Computed values

ordered Rb0.5Na0.5AuSe (space group Amm2, no. 38) was studied in r²SCAN+rVV10, where its avg. Bader vol. (Rb) equals 26.5 Å3, its avg. Bader vol. (Na) equals 11.4 Å3, its avg. Bader vol. (Au) equals 31.4 Å3 and its avg. Bader vol. (Se) equals 35.4 Å3.
KTl2NdI6 (space group R3, no. 146) was studied in DFT-HSE06 (remark: 4f levels left out), where its calculated electronic band gap equals 3.70 eV.
Rb3SbSe3 (space group P213, no. 198) was studied in r²SCAN+rVV10, where its E above hull equals 0.0 meV per atom, its atomization energy per atom equals 3.04 eV/atom, its volumetric mass density equals 3.97 g cm⁻³ and its E_form (SOC) equals -1.126 eV/atom.
Within DFT-r2SCAN, ordered Sr0.25Ca0.75RuO3 (space group Pm, no. 6) is found to have a bulk elastic modulus of 193 GPa.
Sc6NiSn2 (space group P-62m) was studied in DFT-r2SCAN, where its volume per atom equals 22.0 Å3/atom.
RbCr2Se4 (space group C2/m, no. 12) was studied in r²SCAN+rVV10, where its μ0M equals 0.34 T and its spin polarization at the Fermi level equals 67 %.
Within DFT-r2SCAN, Zr6Ga2C (space group P21/c, no. 14) is found to have a C11 of 164 GPa, a C12 of 72.9 GPa, a C13 of 67.4 GPa, a C22 of 162 GPa, a C23 of 89.4 GPa and a C33 of 178 GPa.
Within DFT-r2SCAN, GaTaO4 (space group Pnc2, no. 30) is found to have a C44 of 73.4 GPa, a C55 of 66.6 GPa and a C66 of 110 GPa.
Within r²SCAN shifted to the HSE06 gap, P2O5 (space group Fdd2, no. 43) is found to have a direct absorption onset at α = 1 μm⁻¹ of 8.00 eV, a calculated blueshift of the absorption onset from the bandgap of 0.38 eV, a direct absorption onset at α = 10 μm⁻¹ of 9.48 eV, a direct absorption coefficient at 589 nm of 0.00 per μm and an ideal PCE at 0.5 μm absorber thickness (direct transitions only) of 0.0 %.
La2Pd3SnGe4 (space group P-4m2, no. 115) was studied in DFT-r2SCAN, where its interband ε2 averaged over 800–2500 nm equals 30.
Within DFT-r2SCAN, CaMgAu2Al2 (space group P-3m1, no. 164) is found to have a Vzz at the Ca nucleus of -1.17 ×10²¹ V/m², a Ca-site field-gradient asymmetry parameter of 0.00, a Ca NQCC (absolute value) of 1.15 MHz, a highest NQR transition frequency for Ca of 0.247 MHz, a Vzz at the Mg nucleus of 0.54 ×10²¹ V/m² and a Mg-site field-gradient asymmetry parameter of 0.00.
Within DFT-r2SCAN, HfZr2Ni4P4 (space group Pm, no. 6) is found to have an avg. Bader vol. (Hf) of 12.9 Å3, an avg. Bader vol. (Zr) of 12.8 Å3, an avg. Bader vol. (Ni) of 12.2 Å3 and an avg. Bader vol. (P) of 18.4 Å3.